* CsCaSb in P4/nmm: r2SCAN+rVV10 field gradient Vzz at Ca 1.73 10²¹ V/m², asymmetry η of the gradient at Ca 0.00, frequency of ⁴³Ca's highest NQR line 0.37 MHz, quadrupole coupling of ⁴³Ca 1.71 MHz
* CaOs2Al2B in P4/mmm: r2SCAN+rVV10 field gradient Vzz at Ca -2.26 10²¹ V/m², asymmetry η of the gradient at Ca 0.00, frequency of ⁴³Ca's highest NQR line 0.48 MHz, quadrupole coupling of ⁴³Ca 2.23 MHz
* CaAuSb in P63/mmc: r2SCAN+rVV10 field gradient Vzz at Ca 0.31 10²¹ V/m², asymmetry η of the gradient at Ca 0.00, frequency of ⁴³Ca's highest NQR line 0.07 MHz, quadrupole coupling of ⁴³Ca 0.31 MHz